DFT results

MS1 predicts that tetragonal Hf2InGe (space group P4/mmm) has a power reflection coefficient at 589 nm of 65.29 %, a RI at 589 nm of 3.092, an extinction coefficient at 589 nm of 4.346, a RI at 193 nm of 1.527 and an extinction coefficient at 193 nm of 2.586.
WC predicts that monoclinic InGa6P4Sb3 (space group Cm) has a power reflection coefficient at 589 nm of 43.45 %, a RI at 589 nm of 4.430, an extinction coefficient at 589 nm of 1.360, a RI at 193 nm of 0.872 and an extinction coefficient at 193 nm of 2.447.
SCAN gives TaCoNi2 (space group Amm2) a power reflection coefficient at 589 nm of 59.55 %, a RI at 589 nm of 4.705, an extinction coefficient at 589 nm of 3.740, a RI at 193 nm of 1.308 and an extinction coefficient at 193 nm of 2.604.
r2SCAN gives orthorhombic SrMgSn2Se4 (space group Cmmm) ((100)-plane biaxial strain: +1.5%) a power reflection coefficient at 589 nm of 48.03 %, a RI at 589 nm of 3.968, an extinction coefficient at 589 nm of 2.420, a RI at 193 nm of 1.506 and an extinction coefficient at 193 nm of 1.788.
PBEsol gives Hf4SnC2As (space group P-6m2) a power reflection coefficient at 589 nm of 50.17 %, a RI at 589 nm of 3.231, an extinction coefficient at 589 nm of 2.834, a RI at 193 nm of 1.729 and an extinction coefficient at 193 nm of 2.149.
GW (G₀W₀@PBEsol) predicts that tetragonal SrAg2F8 (space group I422) has a power reflection coefficient at 589 nm of 5.005 %, a RI at 589 nm of 1.576, an extinction coefficient at 589 nm of 0.000, a RI at 193 nm of 2.016 and an extinction coefficient at 193 nm of 0.167.
rSCAN gives TlGeP (space group P3m1) a power reflection coefficient at 589 nm of 41.59 %, a RI at 589 nm of 3.594, an extinction coefficient at 589 nm of 1.873, a RI at 193 nm of 1.138 and an extinction coefficient at 193 nm of 2.420.
PBEsol predicts that β-AgGaO2 ((100)-plane biaxial strain: +0.5%) has a power reflection coefficient at 589 nm of 15.78 %, a RI at 589 nm of 2.236, an extinction coefficient at 589 nm of 0.385, a RI at 193 nm of 1.900 and an extinction coefficient at 193 nm of 0.746.
PBEsol predicts that Cd3HgS3Se (space group P4/mmm) has a power reflection coefficient at 589 nm of 32.89 %, a RI at 589 nm of 3.641, a RI at 193 nm of 1.263 and an extinction coefficient at 193 nm of 1.853.
MS-PBEl predicts that MoCl3 (space group Pm-3m) (at 1 GPa) has a power reflection coefficient at 589 nm of 8.904 %, a RI at 589 nm of 0.580, an extinction coefficient at 589 nm of 0.223 and a RI at 193 nm of 1.454.
rSCAN predicts that tetragonal CdPbP2 (space group P-4m2) has a power reflection coefficient at 589 nm of 32.34 %, a RI at 589 nm of 3.094, an extinction coefficient at 589 nm of 1.237, a RI at 193 nm of 1.377 and an extinction coefficient at 193 nm of 2.276.
PBEsol predicts that ScCuNiGe2 (space group I-4m2) has a power reflection coefficient at 589 nm of 47.45 %, a RI at 589 nm of 2.783, an extinction coefficient at 589 nm of 2.622, a RI at 193 nm of 1.643 and an extinction coefficient at 193 nm of 2.378.
HSE06+BSE predicts that cubic Pb2AlTaO6 (space group Fm-3m) has a power reflection coefficient at 589 nm of 21.11 % and a RI at 589 nm of 2.700.
r2SCAN gives LuMn2B6 (space group Immm) a power reflection coefficient at 589 nm of 52.76 %, a RI at 589 nm of 2.937, an extinction coefficient at 589 nm of 3.061, a RI at 193 nm of 2.036 and an extinction coefficient at 193 nm of 1.953.
r2SCAN predicts that D022 NbPd3 (space group I4/mmm) (-2.4% biaxial strain in the (001) plane) has a power reflection coefficient at 589 nm of 54.11 %, a RI at 589 nm of 4.724, an extinction coefficient at 589 nm of 2.900, a RI at 193 nm of 0.931 and an extinction coefficient at 193 nm of 2.331.
PBEsol predicts that orthorhombic SrMg2Ag (space group Cmcm) has a power reflection coefficient at 589 nm of 67.74 %, a RI at 589 nm of 2.089, an extinction coefficient at 589 nm of 4.044, a RI at 193 nm of 0.653 and an extinction coefficient at 193 nm of 1.191.
r2SCAN predicts that tetragonal YPd5Te (space group P4/mmm) has a power reflection coefficient at 589 nm of 57.61 %, a RI at 589 nm of 2.910, an extinction coefficient at 589 nm of 3.488, a RI at 193 nm of 1.380 and an extinction coefficient at 193 nm of 1.804.
r2SCAN gives tetragonal SrPdNiBiSb (space group P4/nmm) a power reflection coefficient at 589 nm of 47.73 %, a RI at 589 nm of 1.445, an extinction coefficient at 589 nm of 2.254, a RI at 193 nm of 1.606 and an extinction coefficient at 193 nm of 1.902.
r2SCAN gives hexagonal Cd2WNbN4 (space group P-6m2) a power reflection coefficient at 589 nm of 33.91 %, a RI at 589 nm of 3.409, an extinction coefficient at 589 nm of 1.092, a RI at 193 nm of 2.697 and an extinction coefficient at 193 nm of 2.350.
PBEsol predicts that tetragonal CaOsPtSi2 (space group I-4m2) has a power reflection coefficient at 589 nm of 52.53 %, a RI at 589 nm of 2.977, an extinction coefficient at 589 nm of 3.044, a RI at 193 nm of 2.065 and an extinction coefficient at 193 nm of 1.894.
HLE17 predicts that trigonal NbMo3S2Se6 (space group P3m1) has a power reflection coefficient at 589 nm of 45.45 %, a RI at 589 nm of 4.573, an extinction coefficient at 589 nm of 1.573, a RI at 193 nm of 1.257 and an extinction coefficient at 193 nm of 1.982.
PBEsol predicts that cubic antiperovskite Ca3GeO (space group Pm-3m) ((001)-plane biaxial strain: +2%) has a power reflection coefficient at 589 nm of 38.35 %, a RI at 589 nm of 3.308, an extinction coefficient at 589 nm of 1.704, a RI at 193 nm of 1.011 and an extinction coefficient at 193 nm of 1.641.
HSE06 predicts that KHSe (space group Cc) has a power reflection coefficient at 589 nm of 6.038 %, a RI at 589 nm of 1.652, an extinction coefficient at 589 nm of 0.000, a RI at 193 nm of 2.150 and an extinction coefficient at 193 nm of 0.777.
r2SCAN predicts that tetragonal In5GeS4 (space group I4/m) has a power reflection coefficient at 589 nm of 43.99 %, a RI at 589 nm of 2.569, an extinction coefficient at 589 nm of 2.368, a RI at 193 nm of 1.261 and an extinction coefficient at 193 nm of 2.000.
MN15-L gives monoclinic Hg3BiI3 (space group Pm) a power reflection coefficient at 589 nm of 29.72 %, a RI at 589 nm of 3.139, an extinction coefficient at 589 nm of 0.858, a RI at 193 nm of 1.603 and an extinction coefficient at 193 nm of 1.573.
r2SCAN gives orthorhombic Zr3NbTi2Ge4 (space group Amm2) (biaxially strained by +1.6% in the (100) plane, cell otherwise fixed) a power reflection coefficient at 589 nm of 49.76 %, a RI at 589 nm of 3.413, an extinction coefficient at 589 nm of 2.775, a RI at 193 nm of 2.019 and an extinction coefficient at 193 nm of 2.770.
v2-sregTM predicts that orthorhombic Ta3Pt5 (space group Cmmm) has a power reflection coefficient at 589 nm of 58.77 %, a RI at 589 nm of 3.763, an extinction coefficient at 589 nm of 3.718, a RI at 193 nm of 1.649 and an extinction coefficient at 193 nm of 2.320.
PBEsol predicts that tetragonal BaRuO4 (space group I41/amd) (in the unit cell of CaRuO4) has a power reflection coefficient at 589 nm of 18.27 %, a RI at 589 nm of 2.446, an extinction coefficient at 589 nm of 0.311, a RI at 193 nm of 1.882 and an extinction coefficient at 193 nm of 1.555.
r2SCAN gives L12 Pd3Sn (space group Pm-3m) (+3% biaxial strain in the (111) plane) a power reflection coefficient at 589 nm of 68.99 %, a RI at 589 nm of 2.834, an extinction coefficient at 589 nm of 4.675 and an extinction coefficient at 193 nm of 1.740.
PBEsol predicts that hexagonal CaAuAs (space group P-6m2) has a power reflection coefficient at 589 nm of 46.10 %, a RI at 589 nm of 3.637, an extinction coefficient at 589 nm of 2.343, a RI at 193 nm of 1.653 and an extinction coefficient at 193 nm of 1.792.
PBEsol gives tetragonal Ti3Fe4In (space group P4/mmm) a power reflection coefficient at 589 nm of 58.89 %, a RI at 589 nm of 4.284, an extinction coefficient at 589 nm of 3.710, a RI at 193 nm of 1.110 and an extinction coefficient at 193 nm of 2.284.
rev-vdW-DF2 predicts that MnP-type MoAs has a power reflection coefficient at 589 nm of 46.78 %, a RI at 589 nm of 3.712, an extinction coefficient at 589 nm of 2.387, a RI at 193 nm of 1.954 and an extinction coefficient at 193 nm of 2.988.